| crystal | space group | system | method | remark | result | expt. |
|---|---|---|---|---|---|---|
| Zr2TiS6 | P-3m1 | P substituting for S (site 2 of 3), 1 in 24 | rVV10 | doubtful | net spin magnetization integrated over the cell 0.333 μB; maximum site-projected spin moment 0.068 μB | - |
| W2VReS8 | Imm2 | - | HSE06+D3(BJ) | - | calculated band gap Eg 0.95 eV | - |
| double perovskite cesium sodium bismuth chloride | - | neutral Bi interstitial, 30-atom cell, from the pure elements | PBEsol | - | formation energy 3.52 eV | - |
| Pb6SnTe7 | R-3 | P substituting for Te (next to 5 Pb and 1 Sn), 1 in 14 | PBEsol | doubtful | ΔE_sub 1.10 eV | - |
| SrH4N2 | I41/amd | - | SCAN | - | calculated band gap Eg 2.71 eV | - |
| diyttrium carbide | Fd-3m | (001) surface, 7.7 Å film | LDA | - | density of states within about 0.2 eV of the Fermi energy 0.797 states/eV per atom | - |
| Ga3Al2B3P8 | P222 | Sn-on-Ga substitution (site 2 of 2), 1 in 6 | r²SCAN | - | ΔE_sub 2.09 eV | - |
| niobium gallium carbide MAX phase | - | Br-on-C substitution, 1 in 8 | PBEsol+DMFT | - | maximum PM-phase persistent d-shell moment 0.112 μB; largest instantaneous d-shell magnetic moment 1.714 μB | - |
| VSnO2 | R-3m | Pb-on-Sn substitution, 25% Pb | r²SCAN | - | a 3.085 Å; c 20.07 Å; mean dopant–neighbour distance over the 2 closest atoms 2.406 Å | - |
| Ti4InC2P | P-6m2 | - | PET-OMat-S (machine-learned potential) | without LO-TO splitting | highest-frequency Γ mode without LO–TO splitting 590 1/cm | - |
| Ir3Sn7 | Im-3m | Ni substituting for Ir, 1 in 12 | r²SCAN | - | a 9.429 Å; mean dopant–neighbour distance over the 9 closest atoms 2.773 Å; volume change per atom -0.017 % | - |
| YMnGeO5 | P-1 | - | r²SCAN | - | maximum site-projected spin moment 3.365 μB | - |
| CdSb2 | P-3m1 | - | PBEsol | - | density of states within about 0.4 eV of the Fermi energy 0.449 states/eV per atom | - |
| TaPt | Pmma | (001) surface, 9.9 Å film | r2SCAN+SOC | - | calculated band gap Eg 0.00 eV | bulk TaPt (phase not stated): band gap = 0 eV (a metal, no gap) |
| Mg8In3 | C2/m | (100) surface, 9.6 Å film | PBEsol | doubtful | density of states within about 0.2 eV of the Fermi energy 0.565 states/eV per atom | - |
| NaCa3Bi2H | Immm | (100) surface, 9.2 Å film | r²SCAN | - | electron affinity χ 2.49 eV | - |
| cobalt monosilicide | P21/c | (001) surface, 9.0 Å film | PBEsol | - | density of states within about 0.2 eV of the Fermi energy 0.506 states/eV per atom | - |
| D0c Pt3Al | - | - | sX-LDA | - | density of states within about 0.4 eV of the Fermi energy 0.405 states/eV per atom | - |
| FeCoSi | P-62m | Rh-on-Co substitution, 1 in 9 | optB88-vdW | - | density of states within about 0.4 eV of the Fermi energy 0.873 states/eV per atom; spin polarization near the Fermi level -53.67 %; net spin magnetization integrated over the cell 24.66 μB; maximum site-projected spin moment 2.284 μB | - |
| Pt5Cu2Ga | Pbam | Ag-on-Cu substitution, 1 in 8 | SOGGA | - | density of states within about 0.4 eV of the Fermi energy 0.654 states/eV per atom | - |
| InAl3P3Sb | R3m | (11-20) surface, 10.1 Å film | PBEsol | - | electron affinity χ 4.55 eV | - |
| zinc-blende ZnS | F-43m | Te substituting for S, 1 in 16 | SCAN | doubtful: it includes the strain energy of another functional's geometry | ΔE_sub 1.45 eV | - |
| AuBe5-type UNi5 | - | neutral H at an interstitial site, 24-atom cell | HSE06 | - | calculated HOMO-LUMO gap 0.000 eV | - |
| Mg5Y3 | Cmmm | - | r²SCAN | - | a 7.693 Å; unit-cell edge length b 10.58 Å; c 5.210 Å | - |